- orthorhombic Fe2NiPd in Pmma: r²SCAN largest atomic moment 3.12 μB, magnetisation 1.66 T, size of the spin polarisation at Fermi level 41 %, lead of parallel spins over the best other order 10.4 meV per magnetic atom
- Al4Ge3Sb4SiO24 in Pmm2, (100) surface: band alignment in G0W0 (on r2SCAN's bands) ionisation energy by G0W0 9.89 eV, electron affinity by G0W0 at the most stable face 4.88 eV
- tetragonal CdSiP2 (cadmium silicon phosphide) in I-42d, (1 0 1) slab: r2SCAN+rVV10 (remark: perhaps lowered by a distortion) surface energy 1.1 J/m²
- orthorhombic Ca7Ta16PoO48 in Fmm2: r2SCANh volume 13 Å³ per atom